DFT results

| Crystal | Space group | Case | Theory | Sn Mössbauer isomer shift with respect to CaSnO3 or SnO2 [mm/s] | Electric quadrupole splitting at the tin nucleus [mm/s] | Sn-site V_zz [×10²¹ V/m²] | EFG asymmetry parameter η at the Sn site |
|---|---|---|---|---|---|---|---|
| Ti6Sn2P | P-62m, hexagonal | 119Sn Mössbauer parameters | r2SCAN | 1.72 | -1.15 | 13.9 | 0.00 |
| Y2SnN | P63/mmc, hexagonal | 119Sn Mössbauer parameters | r2SCAN | 2.19 | 2.95 | -35.5 | 0.00 |
| Sn2VBr6 | P21/c, monoclinic | 119Sn Mössbauer parameters | r2SCAN+rVV10 | 3.88 | 0.77 | -8.75 | 0.63 |
| NaCuSnS3 | P21/m, monoclinic | 119Sn Mössbauer parameters | r2SCAN | 1.43 | -0.43 | 4.57 | 0.92 |
| Tl2SnAs2Se6 | P-3, trigonal | 119Sn Mössbauer parameters | r2SCAN+rVV10 | 1.55 | 0.11 | -1.29 | 0.00 |
| Ti4Rh15Sn | P4/mmm, tetragonal | 119Sn Mössbauer parameters | r2SCAN | 1.50 | -0.25 | 3.03 | 0.00 |
| Sc4CoRu2Sn | R-3m, rhombohedral | 119Sn Mössbauer parameters | r2SCAN | 1.70 | 0.07 | -0.90 | 0.00 |
| Ti10AuSn6 | P-31m | 119Sn Mössbauer spectrum | r2SCAN | 1.69 | -0.85 | 9.74 | 0.55 |